bare a-HfO2, etch step *Hf + *OH + HBr(g) → *Hf-Br + H2O(g) (HBr turning OH into H2O; once the site has reacted with 1 HBr), surface unit cell of 1.19 nm² / rev-vdW-DF2//r²SCAN+rVV10 (remark: not checked against measurements; a better way to the gas may need less; one patch of a glass that a learned potential made; the barrier may be largely the molecule's release from another site) / overall barrier (largest rise from any state to a later one, desorption included) 1.56 eV
Pca2₁ HfO2 with Zr on 75% of cation sites, the dopants filling neighbouring cation planes one after another along a, zero stress, Zr24Hf8O64 supercell, homogeneous switching with the polar and spacer layers exchanging roles / r²SCAN+rVV10 (remark: this method missed its lab check; another path to the same state is lower; real films switch at far lower fields) / intrinsic coercive field from the path's steepest slope (forward) 17.3 MV/cm / intrinsic coercive field from the path's steepest slope (backward) 17.1 MV/cm
otherwise Cl-passivated Si(001)-(2 × 1) surface, reaction SiF4(g) → SiF3* + F* (dissociative adsorption) at the two atoms of one dimer (bare Si and bare Si), 2.36 nm² surface cell / HSE06-D3(BJ)//r²SCAN+rVV10 (remark: its k-points omit Γ, so the gap may be too wide) / calculated gap of the thin slab with its surface states (before the step) 1.56 eV / highest occupied level of the slab (before the step, relative to vacuum) -6.31 eV / lowest unoccupied level of the slab (before the step, relative to vacuum) -4.75 eV / calculated gap of the thin slab with its surface states (at the transition state) 2.14 eV / calculated gap of the thin slab with its surface states (with the products adsorbed) 2.29 eV
reaction of Hf(OH)3(OHf(OH)3) with NH2OH in water to yield Hf(OH)3(ONH2) and Hf(OH)4, 1 molar in pure water, molecules treated as undissociated, explicit solvent omitted / PBE0-D3(BJ)/SMD//B3LYP-D4 (remark: checked against only a few measurements) / Gibbs energy of reaction at 25 °C -10.5 kJ/mol